Calculated properties

transition-state theory on ωB97M-V//r2SCAN+rVV10 run on amorphous SiO2 with 4.1 OH per nm², tricarbonyl(1,3-cyclohexadiene)ruthenium adsorbed on a full inhibitor layer of bis(dimethylamino)dimethylsilane (bound by SiMe2(NMe2)2 + H* → SiC4H12N* + C2H7N; 2.1 per nm²), less one molecule per cell,, 1.45 nm² cell (remark: not checked against measurements; one patch of a glass that a learned potential made; the reference layer relaxed to a lower form; the slab has a lower form; with estimated vibrations) finished: Arrhenius parameter E_a of molecular desorption at 250 °C = 0.66 eV, lg(k_des/s⁻¹), molecular desorption, T = 150 °C = 10.2, lg(k_des/s⁻¹), molecular desorption, T = 250 °C = 11.7, lg(k_des/s⁻¹), molecular desorption, T = 350 °C = 12.7
transition-state theory on optB88-vdW//r2SCAN+rVV10 run on a-Si3N4 with an areal density of 4.3 per nm² for NH2 and 4.3 per nm² for NH, SiH3(NSi2H6) adsorbed, 1.16 nm² cell (remark: not checked against measurements; one patch of a glass that a learned potential made; the slab has a lower form) finished: Arrhenius parameter E_a of molecular desorption at 250 °C = 0.70 eV, lg(k_des/s⁻¹), molecular desorption, T = 150 °C = 9.1, lg(k_des/s⁻¹), molecular desorption, T = 250 °C = 10.7, lg(k_des/s⁻¹), molecular desorption, T = 350 °C = 11.8, lg(k_des/s⁻¹), molecular desorption, T = 450 °C = 12.6
transition-state theory on rev-vdW-DF2//r2SCAN+rVV10 run on W(110) (clean surface), MoO2Cl2 adsorbed on a full inhibitor layer of 3-hexyne (bound by hexyne → C6H9* + ½ H2; 3.4 per nm²), less one molecule per cell,, 1.48 nm² cell (remark: not checked against measurements; with estimated vibrations) finished: Arrhenius parameter E_a of molecular desorption at 400 °C = 4.14 eV, lg(k_des/s⁻¹), molecular desorption, T = 250 °C = -21.9, lg(k_des/s⁻¹), molecular desorption, T = 400 °C = -13.0, lg(k_des/s⁻¹), molecular desorption, T = 550 °C = -7.4
transition-state theory on r2SCAN+rVV10 run on Ru(0001) (clean surface), tetrakis(ethylmethylamido)hafnium adsorbed, 1.01 nm² cell (remark: crowded by its periodic images) finished: Arrhenius parameter E_a of molecular desorption at 250 °C = 3.87 eV, lg(A/s⁻¹) for desorption of the undissociated molecule, T = 250 °C = 23.8, lg(k_des/s⁻¹), molecular desorption, T = 150 °C = -22.4, lg(k_des/s⁻¹), molecular desorption, T = 250 °C = -13.5, lg(k_des/s⁻¹), molecular desorption, T = 350 °C = -7.6, lg(k_des/s⁻¹), molecular desorption, T = 450 °C = -3.3
transition-state theory on ωB97M-V//r2SCAN+rVV10 run on a-Al2O3 with an OH site density of 7.2 sites/nm², Mo(CO)6 adsorbed on a full inhibitor layer of methanethiol (bound by MeSH + OH* → CH3S* + H2O; 4.5 per nm²), 1.11 nm² cell (remark: not checked against measurements; one patch of a glass that a learned potential made; the slab has a lower form; with estimated vibrations) finished: Arrhenius parameter E_a of molecular desorption at 250 °C = 0.65 eV, lg(k_des/s⁻¹), molecular desorption, T = 150 °C = 8.7, lg(k_des/s⁻¹), molecular desorption, T = 250 °C = 10.2, lg(k_des/s⁻¹), molecular desorption, T = 350 °C = 11.2